ordered Sn0.375Ge0.375Si0.25 [Pmm2] / PBE0 / theoretical band gap: 0.00 eV
monoclinic NiP2, under biaxial strain of +1.6% in the (100) plane, other dimensions fixed / GGA-PBEsol (remark: doubtful: the k-points may have missed a band edge, or a crossing of bands) / theoretical band gap: 0.38 eV; vs expt.: unstrained NiP2 (C2/c): optical gap 0.73 eV (298 K)